K2SnO2 in P-1 / Kwant, on bands from HSE06 with spin-orbit coupling / peak forward tunneling current density -4.8 log₁₀ of A/cm² / zero-bias specific tunnel resistance 2.7 log₁₀ of Ω cm² / J_tunnel at 0.3 V reverse bias -1.2 log₁₀ of A/cm²
GeInSe in R-3m, #166 / Kwant, on bands from HSE06 with spin-orbit coupling / peak forward tunneling current density 6.4 log₁₀ of A/cm² / zero-bias specific tunnel resistance -7.5 log₁₀ of Ω cm² / J_tunnel at 0.3 V reverse bias 6.8 log₁₀ of A/cm²
BiGaO3 in Pcca / Kwant, on bands from HSE06 with spin-orbit coupling (remark: or less) / peak forward tunneling current density -6 log₁₀ of A/cm² / J_tunnel at 0.3 V reverse bias -6 log₁₀ of A/cm²